Calculated properties

At the DFT (PBEsol) level, monoclinic CdAgCuSiSe₂Te₂ in C2, monoclinic shows a volume of 26.1 Å3/atom.